First-principles data

B20 CoGe (P2_13, #198) | LDA | relative total energy (C2/m phase taken as zero) 2.36 meV atom⁻¹
GaAl2 intermetallic (Immm, #71) | PET-MAD-S 1.6 (machine-learned potential) | heat of formation 0.05 eV/atom